Computed values

compound & space group & case & theory & remark & result \\
\hline
clean (110) facet of W & - & reaction [C2H3O2]* + Mo(NtBu)2(NMe2)2 → NMe2* + [C2H3O2]Mo(NtBu)2(NMe2)* (Mo(NtBu)2(NMe2)2 = bis(tert-butylimido)bis(dimethylamido)molybdenum) at a full inhibitor layer of acetic acid (bound by AcOH → C2H3O2* + ½ H2; 7.4 per nm²), less one molecule per cell,, 1.48 nm² cell, gas at 10 Pa & transition-state theory on optB88-vdW//r2SCAN+rVV10 & not checked against measurements; from a constrained structure, not a true saddle; with estimated vibrations & base-10 logarithm of the unimolecular rate constant from the adsorbed state in s⁻¹ at 250 °C -37.9 \\
Si(100)-(2×1), with one F on each dimer atom & - & etch step (*Ge)2(*SiF)SiF + HF(g) → (*Ge)(*SiF)SiF2 + *GeH (HF breaking the Si-Ge back bond; Ge in place of two of the site's Si neighbours), 1.18 nm² cell & transition-state theory on rev-vdW-DF2//r2SCAN+rVV10 & r2SCAN+rVV10 missed its lab check on barriers & decadic logarithm of the barrier-crossing frequency per vacant site in s⁻¹ from the gas at 1 Torr and 25 °C -13.9; decadic logarithm of the barrier-crossing frequency per vacant site in s⁻¹ from the gas at 1 Torr and 250 °C -6.8; decadic logarithm of the barrier-crossing frequency per vacant site in s⁻¹ from the gas at 1 Torr and 600 °C -2.8; log base 10 of the per-second reaction rate constant of the adsorbed species at 25 °C -9.7; log base 10 of the per-second reaction rate constant of the adsorbed species at 250 °C -0.4; log base 10 of the per-second reaction rate constant of the adsorbed species at 600 °C 4.5 \\
interstitial O in loosely packed, low-density amorphous InGaZnO$_{4}$ (5.53 g/cm³) & - & at a site where it rests at charge 0 as a peroxide ion, with O bonded to Ga at 1.91 Å, Zn at 2.02 Å, and O bonded to Zn at 1.90 Å, In at 2.20 Å, Fermi level at the conduction band minimum, against ½O2 & r2SCAN meta-GGA & a learned potential made the glass; not checked against measurements, and a related check on crystals missed; one site in one model & formation energy of the defect in the 0 charge state 0.97 eV; formation energy of the defect in the -2 charge state -1.18 eV \\
clean (0001) facet of Ru & - & reaction Hf(NEtMe)4 → Hf(NEtMe)3* + NEtMe* (Hf(NEtMe)4 = tetrakis(ethylmethylamido)hafnium) at a full inhibitor layer of 3-hexyne (bound by hexyne → C6H9* + ½ H2; 3.2 per nm²), 1.57 nm² cell, gas at 10 Pa & transition-state theory on rev-vdW-DF2//r2SCAN+rVV10 & not checked against measurements; from a constrained structure, not a true saddle; the final products' energy is unknown; the inhibitors move aside, over an unknown barrier; with estimated vibrations & log10 of the net rate per site in s⁻¹ at 150 °C, ignoring competing reactions -54.9; log10 of the net rate per site in s⁻¹ at 250 °C, ignoring competing reactions -45.8; log10 of the net rate per site in s⁻¹ at 350 °C, ignoring competing reactions -39.5 \\
unsupported 8-cation-layer (101) slab cleaved from ferroelectric o-HfO$_{2}$ (Pca21) & - & polar axis c, at -1.5% biaxial strain, bare, faces named by its polarization as cut & r2SCAN+rVV10 & not checked against measurements; the film left that phase as it relaxed, and what it became depends on the search & mean bond length in cation plane 7 from the P+ surface 2.093 Å; mean bond length in cation plane 8 from the P+ surface 2.058 Å \\
atomic F adsorbed on α-cristobalite SiO2(101) with 4.9 OCH3 per nm² & - & coverage 0.61 per nm², reacted: HF (with H from the surface, unbound) & rev-vdW-DF2//r2SCAN+rVV10 & not checked against measurements; other products may be lower & reactive adsorption energy from the gas (negative if exothermic) -2.29 eV \\
Nb-substituted In$_{2}$O$_{3}$ (Ia-3, 6.25% of the In sublattice, dopant concentration 1.9×10²¹ cm⁻³) & - & periodic array of neutral dopants, site beside 6 O, at the undoped r2SCAN lattice, site symmetry 2, no spin-orbit coupling & TASK on r2SCAN geometries & the same calculation in HSE06 missed its lab check; another form is close in energy, and other methods may prefer it; the mass is rough, as the band is strongly mixed & electron Drude effective mass 0.587 m_e; unscreened plasma frequency 2.12 eV \\
4H-SiC & - & pair made of C on the Si site and N incorporated on the C sublattice, 4H polytype, charge +1, Cs symmetry, local vibrational mode: the highest of 3 & RPBE at r2SCAN's lattice & may lie within the host's longitudinal optical band & harm. freq. 1009 1/cm \\
gas-phase reaction ZnBr2 + H2O → ZnBr(OH) + HBr & - & - & transition-state theory on r2SCAN-D4//ωB97M-V & not checked against measurements; the saddle lies below the separated products; the barrier from the reactants' complex may be much higher & log10 of the reaction frequency per molecule (s⁻¹) in 100 Pa of co-reactant at 200 °C -3.3; log10 of the reaction frequency per molecule (s⁻¹) in 100 Pa of co-reactant at 300 °C -1.4; log10 of the reaction frequency per molecule (s⁻¹) in 100 Pa of co-reactant at 400 °C -0.5 \\
pristine (100) surface of TiN & - & reaction [C2H5O]* + MoO2Cl2 → Cl* + [C2H5O]MoO2Cl at a full inhibitor layer of ethanol (bound by EtOH → C2H5O* + ½ H2; 6.7 per nm²), 1.78 nm² cell & optB88-vdW//r2SCAN+rVV10 & not checked against measurements; its electronic state is in doubt; the adsorbed precursor is ionized, so this holds only at about one per cell & transition-state energy relative to the adsorbed state 1.72 eV \\
organosilicate glass (SiCOH) with one methyl group to each Si (modelled as Si22C22O33H66) & - & one CH4 molecule, at one cell's bottleneck, centred 1.76 Å from the nearest atom of the undisturbed glass, closest contact H to H 2.08 Å, at the transition state & r2SCAN+rVV10 & the glass is a bond-switching model; the gas only turns or shifts at the saddle; a lower path may be missing; the top is approximate, as no saddle converged & 13th highest guest harmonic frequency in the frozen-host approximation 190 1/cm; 14th highest guest harmonic frequency in the frozen-host approximation 170 1/cm \\
β-Si$_{3}$N$_{4}$ & - & pair made of C incorporated on the N sublattice and H at an interstitial site, charge -1, spin 1/2, on the N site with 3 Si at a mean 1.74 Å, about Cs symmetry, nucleus: Si with 4 N at 1.71 to 1.73 Å, 3.11 Å from the atom with the most spin, mean of 2 alike & HSE06 hybrid DFT & this charge is never the stable one & spin density integrated over the atom's Voronoi cell 0.023 electrons; PAW-sphere s spin population of the atom 0.009 electrons; p-orbital spin population in the atom's PAW sphere 0.011 electrons; d contribution to the site's PAW-sphere spin magnetisation 0.001 electrons \\
cubic BAs & - & In incorporated on the B sublattice, neutral, 1e20 defects/cm³, 300 K, relaxation-time approximation & HSE06 (partly with r2SCAN force constants) + T-matrix and Boltzmann transport & the same calculation in r2SCAN missed its lab check; from a small supercell, whose images affect the defect strongly & frequency up to which the spectral thermal conductivity integrates to 50% of κ$_{lat}$ 4.0 THz; phonon mean free path ℓ at which the normalised accumulated κ is 50% 190 nm \\
AlN(0001), with OH on three in four of the top Al atoms and H2O on the rest & - & band of the scissor of OH2 bonded to Al (the lower in wavenumber of 2 such; 2 modes per cell), 1.0 nm² cell & rev-vdW-DF2 & not checked against measurements; the slab has an unscreened polarization field & IR intensity per cell with the field normal to the surface 27 km/mol \\
Ge(100)-(2×1), with one OH and one H on each dimer, and every OH on the same side of the row & - & band of the bend of GeH bonded to three Ge (6 modes per cell) at the reacting site after the step O-H* + HfCl4 → O-HfCl3* + HCl, 1.3 nm² cell & DFT (PBEsol) & not checked against measurements; the product may have lower forms & IR intensity per cell with the field normal to the surface 4.3 km/mol \\
first-formed intermediate of the aqueous etch step in which H2O, with the help of H$_{3}$PO$_{4}$, breaks the Si-N bond of Si(NH$_{2}$)$_{2}$F-N(SiH$_{3}$)$_{2}$ (a cluster representing silicon nitride) & - & 3 further explicit waters, etchant at 1 mol/L, associative path; at this point: adduct & ωB97M-V/SMD//B3LYP-D4 & - & WBI of the Si–N bond to the leaving group 0.75; q$_{IAO}$(central Si) 1.81 e; IAO charge on the leaving N -1.32 e; WBI(Si–O, new bond) 0.43 \\
bixbyite In2O3 & Ia-3 & Cu on In's site, on the In site with 6 O neighbours at a mean 2.19 Å, net spin 2 μB at charge 0 and 1 μB at charge -1, in a metastable form at charge 0 & DD-r2SCAN & the host also self-traps holes; from an extrapolated curve; such barriers missed their lab check, and real ones can be far lower & classical hole-capture energy barrier from the crossing of the configuration-coordinate curves, initial charge -1 0.34 eV \\
Cu (fcc) sigma-9 (221)[1-10] symmetric tilt boundary containing Ag & - & one solute atom per 0.77 nm² & r2SCAN meta-GGA & only its sign was checked against measurements & free-surface minus interface segregation energy per solute atom (Rice-Wang, negative = embrittling), with the solute at its as-cleaved surface site -0.31 eV; segregation-induced change in ideal work of fracture per unit area, solute staying at its as-cleaved site -0.06 J/m2 \\
[Co(NH$_{3}$)$_{4}$(H$_{2}$O)$_{2}$]2+ in water & - & octahedral, quartet & ωB97M-V/SMD//B3LYP-D4 with 12 explicit outer waters & - & net intrinsic atomic orbital charge of the outer-sphere water molecules 0.27 e \\
O at an interstitial site in amorphous In-Ga-Zn oxide (In:Ga:Zn = 1:1:4 at. ratio) & - & at a site where it rests at charge 0 as a peroxide ion, with O bonded to Zn at 2.00 Å, In at 2.23 Å, and O bonded to Zn at 1.97 Å, Zn at 1.98 Å & HISS & a learned potential made the glass; not checked against measurements, and a related check on crystals missed; a single hole may be bound too weakly; one site in one model; includes a lasting rearrangement of the glass; a lower form of another sort isn't counted & charge-state transition level (0/-) under the CBM 1.23 eV; charge-state transition level (-/2-) under the CBM 1.78 eV; charge-state transition level (0/-) referenced to the VBM 2.07 eV; charge-state transition level (-/2-) referenced to the VBM 1.52 eV \\
the reaction CCHCHCHCO* + O* → CCHCCHCO* + OH* on Co(0001) & - & - & harmonic transition-state theory on optB88-vdW//rev-vdW-DF2 & the same calculation in rev-vdW-DF2 missed its lab check on barriers & log10 of the forward rate constant in s⁻¹ at 200 °C, per site at unit coverages -0.9; log10 of the forward rate constant in s⁻¹ at 300 °C, per site at unit coverages 1.6; log10 of the forward rate constant in s⁻¹ at 400 °C, per site at unit coverages 3.4; log10 k$_{b}$ (s⁻¹ per site, unit coverages) at 300 °C 4.4 \\
the gas-phase dissociative ionization e⁻ + [InCl3]2 → InCl3⁺ + InCl3 + 2 e⁻ & - & - & r2SCAN-D4//ωB97X-D3(BJ) & not checked against measurements & 0 K thermochemical threshold energy 12.09 eV \\
decomposition of adsorbed Al(CH$_{3}$)F$_{2}$ to adsorbed AlF$_{2}$ and adsorbed CH$_{3}$ on the Mo(321) surface & - & - & harmonic transition-state theory on optB88-vdW//rev-vdW-DF2 & the same calculation in rev-vdW-DF2 missed its lab check on barriers & log10(k$_{f}$/s⁻¹) at 200 °C 11.5; log10(k$_{f}$/s⁻¹) at 300 °C 11.8; log10(k$_{f}$/s⁻¹) at 400 °C 11.9; log10 k$_{b}$ (s⁻¹ per site, unit coverages) at 300 °C 7.2; base-10 logarithm of the reactive sticking coefficient at 300 °C 0.0 \\
In-Ga-Zn oxide (amorphous, 1:2:1 metal atomic ratio) & - & In atom (bonded to 5 O; 2.94 Å from the defect) at an O vacancy (charge +2; the missing O was bonded to 2 In and 1 Ga; nearest metals Ga at 2.0 Å, In at 2.0 Å, In at 2.9 Å, In at 3.4 Å and Ga at 3.5 Å) & r2SCAN meta-GGA & such values missed their lab check, which had only other elements; a learned potential made the glass; includes a lasting rearrangement of the glass; the sign means little, as η is near 1 & ¹¹⁵In NMR quadrupolar coupling parameter C_Q 131 MHz; η (EFG) 0.93 \\